Crystal, Symmetry, Method, Remark, Result
hexagonal CdB₂, "P6/mmm, no. 191", r2SCAN, -, volume 11.1 Å³/atom
tetragonal AgPdPtHf, "I4̄m2, no. 119", HSE06, without LO-TO splitting, top optical phonon 178 cm-1